Calculated properties

Compound & Case & Method & Remark & Br-Mg ICOHP (avg.), added Br attached to 1 Mg [eV] & Mean ICOBI per Br–Mg bond, added Br with 1 Mg neighbours \\
\hline
MgO(111) (hydroxylated, initial bridging OH: 13.1 nm⁻², OH replaced by Br: 6.6 nm⁻²) & 0.92 nm² cell & r2SCAN+rVV10 & a rebuilt layer, which a real surface needn't reach; from a provisional projection & -1.80 & 0.30 \\